Computed values

With HISS, we obtain for P substituting for S (site 3 of 5) in NbW₃S₅Te₃ [No. 156] (on 1 of 15 sublattice sites) (remark: doubtful) a density of electronic states g(E) within roughly 0.4 eV on either side of the Fermi level of 0.281 states/eV per atom.

Calculations on Co₃NiPt₄ [No. 1] with EAM (force field) yield a S-wave velocity of the polycrystalline material of 1.917 km/s and a θ_D from the mean sound velocity of 275.3 K.

With DFT (r2SCAN), we obtain for a (110) slab of RhCo₄ [No. 139] (film 5.4 angstroms in thickness) a computed energy gap of 0.0 eV.

With DFT (PBEsol), we obtain for a (11-20) slab of IrRhCoNi [No. 160] (film 7.9 angstroms in thickness) an average nearest-neighbor distance of 2.434 Å, a vertical distance between the film's topmost and bottommost nuclei of 6.455 Å and a minimum nearest-neighbour distance of 2.321 Å.

Calculations on La₂Sc₄Ge₃O₂ [No. 139] with DFT (r2SCAN) yield a ΔE_f of -1.8 eV per atom.

Calculations on LaNiRhSn₂ [No. 129] with DFT (PBEsol) yield a density of electronic states g(E) within roughly 0.4 eV on either side of the Fermi level of 0.560 states/eV per atom.

With OFR2, we obtain for the neutral Li interstitial in HfVO₄ [No. 13] (cell size N_atoms = 24) a total magnetization of the cell of 5 Bohr magnetons and a maximum local spin moment of 1.419 Bohr magnetons.

With DFT (r2SCAN), we obtain for the (100) surface of UPS [P4/nmm] (9.3 Å film) (remark: doubtful: it includes the strain energy of another functional's geometry) an E_surf of 1.2 J/m2.

Calculations on a (100) slab of RbLiBr₂ [No. 71] (film 8.5 angstroms in thickness) with r²SCAN+D3(BJ) yield an electron affinity (EA) of 1.5 eV.

Calculations on Na substituting for Ba (site 2 of 2) in Ba₃HfSn₂O₉ [No. 164] (on 1 of 9 sublattice sites) with r²SCAN+D3(BJ) yield a maximum local spin moment of 0.048 Bohr magnetons.

Calculations on the (11-20) surface of GaAl3N2P2 [P3m1] (7.0 Å film) with GAM yield an electron affinity (EA) of 3.7 eV.

With DD-r²SCANH, we obtain for Cr substituting for Mo in scheelite-type SrMoO₄ [No. 88] (on 1 of 4 sublattice sites) a computed largest E_g near the Fermi energy of 5.885 eV and a computed gap between the highest occupied and lowest unoccupied levels of 5.885 eV.

With DFT (PBEsol), we obtain for neutral antisite Sb on the Tl sublattice in TlInSb₄ [No. 191] (cell size N_atoms = 36) a density of electronic states g(E) within roughly 0.4 eV on either side of the Fermi level of 0.521 states/eV per atom.

With DFT (PBEsol), we obtain for the neutral Cu interstitial in Y₆VO₁₂ [No. 148] (cell size N_atoms = 38) a near-E_F spin polarization of -77.68 % and a maximum local spin moment of 0.554 Bohr magnetons.

Calculations on a (11-20) slab of MgHgS₂ [No. 166] (film 5.9 angstroms in thickness) with DFT (r2SCAN) yield a computed minimum direct band gap of 2.212 eV.

With DFT (PBEsol), we obtain for W₃Ta₂NbPt₆ [No. 12] a density of electronic states g(E) within roughly 0.4 eV on either side of the Fermi level of 0.655 states/eV per atom and an energy relative to the composition-weighted average of WNbPt₂ and WTaPt₂ in their Cmmm forms of -0.881 meV per atom.

With rev-vdW-DF2, we obtain for Cr3Mn4 [I4/mmm] a density of electronic states g(E) within roughly 0.2 eV on either side of the Fermi level of 1.345 states/eV per atom.

Calculations on BaPdGe₂ [No. 166] with HSE12s yield a density of electronic states g(E) within roughly 0.2 eV on either side of the Fermi level of 0.312 states/eV per atom and an average v_F of 6.320 10⁵ m/s.

With MACE-MPA-0 (machine-learned potential), we obtain for AgGaSTe [No. 9] a G_VRH of 15.73 GPa, a modulus of elasticity (Hill average) of 42.20 GPa, a Poisson's ratio (Hill) of 0.342, a longitudinal acoustic velocity (polycrystalline average) of 3.527 km/s, a S-wave velocity of the polycrystalline material of 1.730 km/s and a θ_D from the mean sound velocity of 193.7 K.

With hybrid DFT (HSE06), we obtain for a (001) slab of MgY₂S₃ [No. 139] (film 8.2 angstroms in thickness) (remark: doubtful: it includes the strain energy of another functional's geometry) an E_surf of 1.0 J/m2.

Calculations on Pt₃AgCu₂Al₂ [No. 47] with DFT (PBEsol) yield a density of electronic states g(E) within roughly 0.4 eV on either side of the Fermi level of 0.249 states/eV per atom.

With DFT (r2SCAN), we obtain for Ga₂Al₃InN₆ [No. 1] a median photon energy hν for optical transitions of 8.159 eV and an energy relative to the composition-weighted average of GaAl₂N₃ and GaIn₂N₃ in their Cc forms of 25.41 meV per atom.

Calculations on Sr3Li2AuSn3 [R32] with DFT (PBEsol) yield a computed energy gap of 0.0 eV.

With DFT (r2SCAN), we obtain for Li substituting for Zn (site 2 of 2) in HgZnTe₂ [No. 3] (on 1 of 6 sublattice sites) a substitution energy of -0.2 eV.

Calculations on the (100) surface of PbCdZn2Se4 [I-4] (15.3 Å film) with DFT (PBEsol) yield an E_surf of 0.3 J/m2.

Calculations on a (010) slab of Ni₃Cu₇ [No. 12] (film 3.5 angstroms in thickness) with DFT (LDA) yield a work function of 5.2 eV.

Calculations on Ni substituting for Si (5-fold site) in GdCoSi₃ [No. 107] (on 1 of 15 sublattice sites) with hybrid DFT (HSE06) (remark: doubtful: it includes the strain energy of another functional's geometry) yield a substitution energy of 0.0 eV.

With PET-OMat-S (machine-learned potential), we obtain for Ca₂Ag₄Sn₃Ge [No. 38] a G_VRH of 15.98 GPa, a modulus of elasticity (Hill average) of 43.47 GPa, a frequency of the highest optical mode at Γ in the computed cell of 212.0 1/cm, an energy relative to the composition-weighted average of CaAg₂Ge₂ and CaAg₂Sn₂ in their I4/mmm forms of 6.414 meV per atom, a Poisson's ratio (Hill) of 0.360 and a longitudinal acoustic velocity (polycrystalline average) of 3.368 km/s.

With hybrid DFT (HSE06), we obtain for Zn12Si5GeO24 [P1] a computed energy gap of 4.7 eV.

With PET-OMat-S (machine-learned potential), we obtain for neutral antisite Ru on the Ta sublattice in Ta₂CrRu [No. 225] (32-site supercell, all Δμ = 0 relative to the elemental phases) an energy of formation of 1.5 eV.

Calculations on BaCa₂Mg₂Sn₂ [No. 166] with DFT (LDA) yield a density of electronic states g(E) within roughly 0.4 eV on either side of the Fermi level of 0.288 states/eV per atom.

Calculations on a (100) slab of ScBiO₃ [No. 62] (film 5.8 angstroms in thickness) with DFT (LDA) yield an electron affinity (EA) of 3.4 eV.